Calculations on VSb3P6O24 (space group P1) with r2SCAN+U yield a magnetization of 0.052 T.

Calculations on the potassium technetium fluoride KTcF6 (space group Fm-3m) with r²SCAN yield a magnetization of 0.13 T.

Calculations on the Ti-V-W-Mn compound TiVWMn (space group F-43m) with r²SCAN yield a magnetization of 0.37 T and a spin polarisation P(EF) of -76 %.

With r2SCAN+U, we obtain for the barium chromium oxide Ba2CrO4 (space group Pnma) a magnetization of 0.098 T.

Calculations on the copper magnesium vanadium oxide CuMg2V2O8 (space group P21/c) with r²SCAN yield a magnetization of 0.082 T.

Calculations on C10H22MnN4O16P4 (space group P-1) with r2SCAN+U+rVV10 yield a magnetization of 0.11 T.

Calculations on the tantalum telluride TaTe2 (space group P-6m2) with r2SCAN+rVV10 yield a magnetization of 0.10 T and a spin polarisation P(EF) of -17 %.

Calculations on Ti4AuC2S (space group P-6m2) with r²SCAN yield a magnetization of 0.045 T and a spin polarisation P(EF) of -28 %.

With r2SCAN+U, we obtain for PbCrO3 (space group Pm-3m) a magnetization of 0.41 T and a spin polarisation P(EF) of 100 %.

With r2SCAN+U+rVV10, we obtain for C10H32CoN6O16S2 (space group P-1) a magnetization of 0.060 T.

Calculations on the Ti-Mo-Fe compound Ti8Mo2Fe (space group C2/m) with r²SCAN yield a magnetization of 0.22 T and a spin polarisation P(EF) of -6 %.

With r²SCAN, we obtain for the Mn-Ni-Cu compound MnNi2Cu (space group I4/mmm) a magnetization of 1.15 T and a spin polarisation P(EF) of -23 %.

Calculations on the Mg-Mn-Au compound Mg2MnAu8 (space group C2/m) with r²SCAN yield a magnetization of 0.28 T and a spin polarisation P(EF) of 2 %.

Calculations on the lithium chromium uranium selenide LiCrUSe4 (space group Imma) with r²SCAN yield a magnetization of 0.34 T and a spin polarisation P(EF) of 100 %.

Calculations on Tl2Cu2NpS4 (space group C2/m) with r²SCAN yield a magnetization of 0.17 T.

With r²SCAN, we obtain for Ti3VS4 (space group P2/m) a magnetization of 0.085 T and a spin polarisation P(EF) of -6 %.

Calculations on the Y-Co-Cu compound Y4CoCu3 (space group P4/mmm) with r²SCAN yield a magnetization of 0.062 T and a spin polarisation P(EF) of -1 %.

Calculations on Mn3VP6O24 (space group R3) with r2SCAN+U yield a magnetization of 0.057 T and a spin polarisation P(EF) of 91 %.

With r²SCAN, we obtain for the cesium rubidium gadolinium fluoride Cs2RbGdF6 (space group Fm-3m) a magnetization of 0.35 T.

Calculations on CaFe4Al8 (space group I4/mmm) with r²SCAN yield a magnetization of 0.48 T and a spin polarisation P(EF) of -34 %.

Calculations on MgZr4Co2In4 (space group P2/m) with r²SCAN yield a magnetization of 0.021 T and a spin polarisation P(EF) of 5 %.

With r²SCAN, we obtain for La5Pt2In4 (space group Pbam) a magnetization of 0.014 T and a spin polarisation P(EF) of 6 %.

With r2SCAN+rVV10, we obtain for UNaSb2S6 (space group R3) a magnetization of 0.045 T.

With r²SCAN, we obtain for the Co-Rh-Pt compound CoRh2Pt6 (space group Fmmm) a magnetization of 0.51 T and a spin polarisation P(EF) of -6 %.